DFT results

Compound  Case  Theory  Remark  Lowest principal value of the elastic dipole (positive if it expands the crystal) [eV]  Middle principal value of the elastic dipole (positive if it expands the crystal) [eV]  Highest principal value of the elastic dipole (positive if it expands the crystal) [eV]
fcc Rh  substitutional tantalum paired with a rhodium vacancy (TaRh–VRh), in the lowest form on its migration path  DFT (PBEsol)  a rival form or path lies close; this method missed its lab check  -4.3  -2.0  -1.9